DFT results

amorphous In-Ga-Zn oxide (In:Ga:Zn = 3:2:1), Zn atom (bonded to 4 O; to 5 O without the defect; 2.21 Å from the defect) at an O vacancy (charge 0; the missing O was bonded to 1 In, 1 Ga and 2 Zn; nearest metals In at 1.7 Å, Zn at 1.9 Å, Zn at 2.2 Å, Ga at 2.6 Å and In at 3.6 Å) by DFT-r2SCAN (remark: not checked against measurements; a learned potential made the glass; includes a lasting rearrangement of the glass; with the core hole its sign may differ) → initial-state chemical shift of the Zn 1s binding energy from its mean in the defect-free film 0.40 eV, ΔE_B(Zn 1s, initial state) with respect to the same site in the defect-free cell 0.49 eV
amorphous multicomponent oxide with In, Ga and Zn cations in a mole ratio of 1:3:2, Zn atom (bonded to 5 O; 3.79 Å from the defect) at an O vacancy (charge 0; the missing O was bonded to 2 In, 1 Ga and 1 Zn; nearest metals In at 1.8 Å, Zn at 1.9 Å, In at 2.3 Å, Zn at 3.2 Å and Ga at 3.2 Å) by DFT-r2SCAN (remark: not checked against measurements; a learned potential made the glass; includes a lasting rearrangement of the glass; with the core hole its sign may differ) → initial-state chemical shift of the Zn 1s binding energy from its mean in the defect-free film 0.17 eV, ΔE_B(Zn 1s, initial state) with respect to the same site in the defect-free cell 0.02 eV
a-Ga-Zn-O (cation ratio Ga:Zn = 1:5), Zn atom (bonded to 3 O and 1 H; to 4 O without the defect; 1.79 Å from the defect) at an O vacancy holding one H (charge +1; as H on metal; the missing O was bonded to 1 Ga and 2 Zn; nearest metals Ga at 1.8 Å, Zn at 1.9 Å, Zn at 2.4 Å, Zn at 3.3 Å and Zn at 3.6 Å) by DFT-r2SCAN (remark: not checked against measurements; a learned potential made the glass; without the cell's charged background, about 0.2 eV higher per unit of positive charge; with the core hole its sign may differ) → initial-state chemical shift of the Zn 1s binding energy from its mean in the defect-free film 0.69 eV, ΔE_B(Zn 1s, initial state) with respect to the same site in the defect-free cell 1.14 eV
amorphous multicomponent oxide with In, Ga and Zn cations in a mole ratio of 5:1:6, Zn atom (bonded to 4 O; 3.37 Å from the defect) at an O vacancy holding one H (charge +1; as H on metal; the missing O was bonded to 3 In and 1 Ga; nearest metals Ga at 1.7 Å, In at 2.4 Å, In at 2.4 Å, In at 2.8 Å and Zn at 3.5 Å) by DFT-r2SCAN (remark: not checked against measurements; a learned potential made the glass; without the cell's charged background, about 0.2 eV higher per unit of positive charge; with the core hole its sign may differ) → initial-state chemical shift of the Zn 1s binding energy from its mean in the defect-free film -0.37 eV, ΔE_B(Zn 1s, initial state) with respect to the same site in the defect-free cell 0.00 eV
amorphous multicomponent oxide with In, Ga and Zn cations in a mole ratio of 2:1:2, Zn atom (bonded to 5 O; to 4 O without the defect; 3.53 Å from the defect) at an O vacancy (charge +2; the missing O was bonded to 1 In, 1 Ga and 1 Zn; nearest metals Ga at 1.9 Å, Zn at 2.0 Å, In at 2.6 Å, Ga at 3.3 Å and Ga at 3.3 Å) by DFT-r2SCAN (remark: not checked against measurements; a learned potential made the glass; includes a lasting rearrangement of the glass; without the cell's charged background, about 0.2 eV higher per unit of positive charge; with the core hole its sign may differ) → initial-state chemical shift of the Zn 1s binding energy from its mean in the defect-free film 0.04 eV, ΔE_B(Zn 1s, initial state) with respect to the same site in the defect-free cell -0.15 eV
a-In-Zn-O (cation ratio In:Zn = 1:1), Zn atom (bonded to 4 O; 3.96 Å from the defect) at interstitial H (charge +1; as a hydroxyl; nearest metals Zn at 2.5 Å, Zn at 2.5 Å, In at 2.6 Å, Zn at 2.9 Å and Zn at 2.9 Å) by DFT-r2SCAN (remark: not checked against measurements; a learned potential made the glass; without the cell's charged background, about 0.2 eV higher per unit of positive charge; with the core hole its sign may differ) → initial-state chemical shift of the Zn 1s binding energy from its mean in the defect-free film 0.07 eV, ΔE_B(Zn 1s, initial state) with respect to the same site in the defect-free cell -0.05 eV
amorphous In-Zn oxide (In:Zn = 1:3), Zn atom (bonded to 4 O; 3.53 Å from the defect) at an O vacancy (charge +2; the missing O was bonded to 1 In and 2 Zn; nearest metals Zn at 2.2 Å, In at 2.2 Å, Zn at 2.2 Å, Zn at 2.5 Å and Zn at 2.8 Å) by DFT-r2SCAN (remark: not checked against measurements; a learned potential made the glass; without the cell's charged background, about 0.2 eV higher per unit of positive charge; with the core hole its sign may differ) → initial-state chemical shift of the Zn 1s binding energy from its mean in the defect-free film 0.10 eV, ΔE_B(Zn 1s, initial state) with respect to the same site in the defect-free cell -0.09 eV
a-In-Zn-O (cation ratio In:Zn = 1:2), Zn atom (bonded to 4 O; 3.18 Å from the defect) at interstitial H (charge +1; as a hydroxyl; nearest metals Zn at 2.4 Å, Zn at 2.5 Å, In at 2.7 Å, In at 2.7 Å and Zn at 3.0 Å) by DFT-r2SCAN (remark: not checked against measurements; a learned potential made the glass; without the cell's charged background, about 0.2 eV higher per unit of positive charge; with the core hole its sign may differ) → initial-state chemical shift of the Zn 1s binding energy from its mean in the defect-free film 0.02 eV, ΔE_B(Zn 1s, initial state) with respect to the same site in the defect-free cell 0.05 eV